Formula & Space group & System & Theory & Remark & Result \\
\hline
monoclinic S1 Se1 Sn3 Te1 & C2 & - & r2SCAN+SOC & doubtful: the cells may differ in a second way, such as a distortion that only some of them made, so their differences needn't come from the stated change & cell volume per atom 28.7 Å³ per atom \\
trigonal ordered Mg₀.₃₇₅Zn₀.₆₂₅S₀.₆₂₅Te₀.₃₇₅ & P3m1 & - & PET-OMat-S (machine-learned potential) & - & frequency of the lowest Γ-point optical mode (negative values denote imaginary frequencies) 20.07 cm⁻¹; average lattice thermal conductivity at 300 K 3.651 W m-1 K-1; lattice contribution to the thermal conductivity normal to the c axis at 300 K 4.543 W m-1 K-1; lattice thermal conductivity κL along c at 300 K 1.867 W m-1 K-1; mean κ_lat of the monoisotopic crystal at T = 300 K 3.740 W m-1 K-1 \\
tetragonal Ag1 O2 Sr1 & P4/mmm & under uniaxial strain of +1.6% in the [001] direction, other dimensions fixed & DFT-HSE06 & - & electronic DOS in a window of about ±0.2 eV centered on the Fermi energy 0.124 states/eV per atom; strain energy 1.579 meV atom⁻¹; uniaxial stress (+ tensile, − compressive) 2.162 GPa \\
Ca2HfZrSbP3 & Pm & +1% biaxial strain in the (001) plane, other dimensions held & PET-MAD-S 1.6 (machine-learned potential) & without LO-TO splitting & highest optical phonon frequency at Γ 304 cm⁻¹ \\